DFT results

clean (111)-oriented gold surface, recoil ejection of Au from the surface, E_recoil = 4.587 eV, directed along the outward normal, on the topmost Au (9 Au–Au bonds to the slab), A_cell = 0.87 nm², T = 0 K, single run; r²SCAN molecular dynamics; magnetic moment within the Au's atomic spheres (at 252.41 fs) 0.32 μB; magnetic moment within the Au's atomic spheres (at 330.41 fs) 0.38 μB